Calculated properties

[r2SCAN] Na2SrMg(PO4)2 in C2/c, (110) surface, ending in O (out of NaPO2) over O, NaPO, NaPO (out of NaPO2) and O, from the bulk band edges: IP = 7.21 eV